First-principles data

Calculations on Cs2CuAuCl6 in I4/mmm with GGA-PBEsol yield a lowest optical phonon at the zone centre (negative if imaginary) of 44.04 cm⁻¹.
Calculations on a neutral Ni vacancy (site 2 of 3) in VNi5 in Cmmm (36-atom cell, Ni-rich) with MACE-MPA-0 (machine-learned potential) yield a formation energy of 1.68 eV.
With HSE, we obtain for tetragonal Cd₄HgSe₅(100) in I4̄m2 (d_slab = 8.6 Å) a computed band gap of 1.91 eV.
With r²SCAN, we obtain for orthorhombic TiMn₂Ga₃(100) in Cmmm (d_slab = 3.8 Å) (remark: doubtful) a density of states within about 0.2 eV of the Fermi level of 0.468 states/eV per atom, a spin polarisation near the Fermi level of -9.95 % and a largest spin moment on one atom of 4.055 μB.
With HISS, we obtain for orthorhombic Mg₂GeO₄(001) in Fddd (d_slab = 10.8 Å) an ionization energy of 8.48 eV.
With r2SCAN+D3(BJ)+SOC, we obtain for V_La× in tetragonal Mg₅LaAg₄ in P4/mmm (40-atom supercell) a density of states within about 0.4 eV of the Fermi level of 0.375 states/eV per atom.
Calculations on orthorhombic NiPdGe₂ in Pmn2₁ with r²SCAN yield a computed band gap of 0.00 eV.
Calculations on the (110) surface of MgNb2Rh3 in P4/mmm (8.3 Å film) with HSE yield a computed band gap of 0.00 eV.
Calculations on tetragonal KAuSe₂ in P4/mbm with DD-PBE0 yield a computed band gap of 1.70 eV.
With GGA-PBEsol, we obtain for cubic Mg₂Sc₆O in Fm3̄m a lattice constant a of 9.004 Å.
Calculations on V_Al× in tetragonal InGa₂AlAs₄ in I4̄2m (32-atom supercell) with r²SCAN yield a mean outward shift of the defect site's first shell of neighbours of -0.206 Å and a largest shift of a host atom of 0.208 Å.
With DFT-LDA, we obtain for orthorhombic MgZn₂NiO₄ in Cmmm a net magnetic moment of 0.25 μB/atom.
With r²SCAN, we obtain for Mo_Ta in cubic Ba₂LuTaO₆ in Fm3̄m (1 out of 4) a lattice constant a of 8.371 Å, a mean distance from the doped site to its 6 nearest neighbours of 1.979 Å and a change in volume per atom of -0.482 %.
With WC, we obtain for L10 CoNi(110) in P4/mmm (d_slab = 8.6 Å) (remark: doubtful: it includes the strain energy of another functional's geometry) a surface energy of 3.03 J/m2.
With r²SCAN, we obtain for the (010) surface of Ba4SrAu in P21/m (4.2 Å film) a surface energy of 0.37 J/m2.
Calculations on V_Mg× (site 1 of 2) in rhombohedral Mg₂IrCuO₆ in R3 (40-atom cell, μ_i = μ_i(pure element)) with HSE (remark: doubtful: it includes the strain energy of another functional's geometry) yield a formation energy of 7.13 eV.